PBE gives WC-type NNb (uniaxial [11-20] strain of +2%, laterally clamped) a density of states within about 0.2 eV of the Fermi level of 0.116 states/eV per atom, an energy relative to the unstrained cell of 7.499 meV/atom and a uniaxial stress, positive in tension of 10.73 GPa.

revPBE predicts that CuInNi (I4mm) has a density of states within about 0.2 eV of the Fermi level of 0.479 states/eV per atom and a mean Fermi velocity of 6.955 10⁵ m/s.

PBE predicts that TaW2Mo (F-43m) has a density of states within about 0.2 eV of the Fermi level of 0.415 states/eV per atom and a mean Fermi velocity of 7.598 10⁵ m/s.

BLYP predicts that C54 Si2Ti (biaxially strained by +1% in the (001) plane) has a density of states within about 0.2 eV of the Fermi level of 0.387 states/eV per atom, an energy relative to the unstrained cell of 2.149 meV/atom and a mean in-plane stress, positive in tension of 2.288 GPa.